Computed values

As2O3, sheet | HSE12 | ionisation energy 7.1 eV
Sc2In3N5 (R3m), (11-20) surface, 3.5 Å film | HISS | ionisation energy 5.3 eV
Ge1 Hf1 Ni1 (F-43m, #216), (110)-oriented surface, 12.3 Å thick film | r²SCAN+rVV10 | ionisation energy 4.2 eV
cadmium chloride (CdCl2), atomically thin sheet | HSE | ionisation energy 8.9 eV
Hg3 Se1 Te4 Zn2 (Imm2, #44), (010)-oriented surface, 4.4 Å thick film | GGA-PBEsol | ionisation energy 5.0 eV
Se6 Sn2 V1 (C2/m, #12), atomically thin sheet, 2-layer | r²SCAN+D3(BJ) | ionisation energy 5.9 eV
Ga2GeS (I-42d), (110) surface, 15.8 Å film | PBEsol+D3 | ionisation energy 4.9 eV
Ag1 Al1 Hg2 Se4 (I-42m, #121), (100)-oriented surface, 6.0 Å thick film | rMS-RPBEl | ionisation energy 6.0 eV